Calculated properties

With r2SCAN ΔSCF on r2SCAN+rVV10 geometries, we obtain for a surface Mo atom (bonded to H and 10 Mo; level with the adsorbate-free surface's top heavy atom) beside intact adsorbed Hf(NEt2)4 on clean Mo(110) surface (surface coverage 0.65 nm⁻²) (remark: its lab check passed, but had no case like this) a core-level Mo 3d5/2 binding energy (from the Fermi level, calibrated to one measured line) of 227.64 eV, a core-level Mo 3d5/2 binding-energy shift (relative to the substrate's own line) of -0.26 eV, an initial-state part of the Mo 3d5/2 shift (relative to the substrate's own line) of -0.12 eV and a final-state (screening) part of the Mo 3d5/2 shift (relative to the substrate's own line) of -0.14 eV.